Computed values

r²SCAN gives a neutral tungsten-on-silicon antisite (site 1 of 2) in rhombohedral Ti$_2$WSi$_2$C$_5$ (space group R3m, no. 160) (40-atom cell) a mean outward shift of the defect site's first shell of neighbours of 0.049 Å and a largest shift of a host atom of 0.086 Å.
r²SCAN predicts that a neutral Pt vacancy in Fr5PtPoO2 (space group P4/mmm) (36-atom cell) has a mean outward shift of the defect site's first shell of neighbours of 0.383 Å and a largest shift of a host atom of 0.383 Å.
r²SCAN predicts that a neutral platinum-site vacancy (site 3 of 5) in tetragonal AgPt$_{12}$Mg$_3$ (space group P4/mmm, no. 123) (32-atom cell) has a mean outward shift of the defect site's first shell of neighbours of -0.021 Å and a largest shift of a host atom of 0.036 Å.
r²SCAN predicts that a neutral strontium-site vacancy in rhombohedral Pt$_3$SrBa$_3$ (space group R$\bar{3}$, no. 148) (28-atom cell) has a mean outward shift of the defect site's first shell of neighbours of 0.392 Å and a largest shift of a host atom of 0.512 Å.
r²SCAN gives a neutral palladium-site vacancy (4-fold site) in tetragonal ZnPd$_3$La$_2$Ge$_4$ (space group P$\bar{4}$m2, no. 115) (30-atom cell) a mean outward shift of the defect site's first shell of neighbours of 0.052 Å and a largest shift of a host atom of 0.092 Å.
r²SCAN gives a neutral Ga vacancy (site 1 of 2) in CrGa2AlO6 (space group R3) (40-atom cell) a mean outward shift of the defect site's first shell of neighbours of 0.137 Å and a largest shift of a host atom of 0.174 Å.
r²SCAN predicts that a neutral magnesium-site vacancy (site 1 of 2) in tetragonal CuPt$_5$Mg$_4$ (space group P4/mmm, no. 123) (40-atom cell) has a mean outward shift of the defect site's first shell of neighbours of -0.060 Å and a largest shift of a host atom of 0.171 Å.
r²SCAN predicts that a neutral gallium-site vacancy (site 2 of 2) in trigonal AlGa$_2$In$_5$N$_8$ (space group P3m1, no. 156) (48-atom cell) has a mean outward shift of the defect site's first shell of neighbours of 0.457 Å and a largest shift of a host atom of 0.520 Å.